With rev-vdW-DF2, we obtain for HCOOH* → COOH* + H* on Ru(10-15) with 2.4 Me-amd per nm² (1.69 nm² cell, Me-amd: N,N'-dimethylacetamidinate) (remark: this method missed its lab check on clean surfaces' barriers; any barrier to entering the layer is left out; no saddle, as the path falls straight to the products) an energy of the proposed path's top relative to the gas-phase reactant of -0.69 eV.
Calculations on SrZrO<sub>3</sub> (perovskite, 8 f.u.) with 1 In-for-Zr and 1 Ta-for-Zr substitutions (lowest arrangement found, stress-free, space group P-1, pseudocubic axes a ≤ b ≤ c, single domain at 0 K and fixed strain) with PBEsol (remark: not checked against measurements) yield a permittivity between fields of ±1 MV/cm (along a) of 41.1, a polarization induced by 1 MV/cm (along a) of 3.55 μC/cm² and an energy density stored at 1 MV/cm (along a) of 1.79 J/cm³.
With r²SCAN ΔSCF on r²SCAN+rVV10 geometries, we obtain for a surface As atom (bonded to Ga, and to F and Cl of the adsorbate; 2.0 Å above the adsorbate-free surface's top heavy atom) beside reacted ClF3 (split into Cl (on As), F (on As) and 2 × F (on Ga)) on pristine GaAs(110) (coverage 0.74 per nm²) (remark: its lab check passed, but had no case like this; other products may be lower) a core-level As 3d5/2 binding-energy shift (relative to the substrate's own line) of 2.17 eV, an initial-state part of the As 3d5/2 shift (relative to the substrate's own line) of 1.21 eV and a final-state (screening) part of the As 3d5/2 shift (relative to the substrate's own line) of 0.96 eV.
Calculations on the gas-phase oxidative-addition pathway from Ru(C<sub>6</sub>H<sub>6</sub>) + CH<sub>4</sub> to RuH(C<sub>6</sub>H<sub>6</sub>)(CH<sub>3</sub>) with PW6B95-D3(BJ)//ωB97X-D3(BJ) (ωB97X-V for some structures) (remark: the same calculation in ωB97M-V missed its lab check on activation energies; spin-contaminated; a lower saddle may exist; a far lower saddle may exist) yield a transition-state enthalpy at 298 K (relative to the separated reactants, singlet path, step 2 of 2) of 20.9 kJ/mol.